C6H6CdN10O2S in P-1
functional: r2SCAN+rVV10
bulk-to-shear modulus ratio: 2.55
speed of sound (longitudinal): 3.42 km/s
speed of sound (transverse waves): 1.74 km/s
average acoustic velocity: 1.95 km/s
Debye characteristic temperature: 254 K
κ_min: 0.74 W/m·K